Crystal  Symmetry  Method  Volume [Å³/atom]
CaMoB4  P6/mmm  HSE06  10
CuAuZnPbSe4  I-4  BEEF-vdW  27